Computed values

compound  system  functional  remark  result
Ta–O bond cleavage in TaO(OH)2-OTaO(OH)2 (a cluster model of Ta2O5) by F⁻ in aqueous solution  1 M etchant, 2 more waters treated explicitly, bond from the metal to the incoming group forms first  PBE0-D3(BJ)/SMD//B3LYP-D4  this method missed its lab check; the change with temperature is unreliable; rough, as its top isn't a saddle; the metal has fewer neighbors than in many solids, so may react far more easily than its film; the metal may hold too few waters; ωB97M-V's barriers on metals are below measured ones; forms with a further bridge, which can be much lower, were left out  lg(k/s⁻¹) per bond from Eyring theory at 80 °C and c(etchant) = 1 mol/L 7.5
Cd-substituted GaAlAs2 (P-4m2, 3.12% of Ga atoms replaced, dopant density 3.4×10²⁰ cm⁻³)  ordered alloy, neutral dopants in a periodic supercell, undoped r2SCAN lattice parameters, without SOC  LAK on r2SCAN geometries  not checked against measurements  VBM energy of the doped crystal relative to the pristine VBM, after alignment at the host cores 0.094 eV; VBM spectral weight 84 %; Cd contribution to the valence band maximum 4.0 %; CBM shift upon doping, with host-core alignment 0.039 eV; Bloch spectral weight of the CB edge 95 %; fraction of the conduction band edge state on cadmium 0.2 %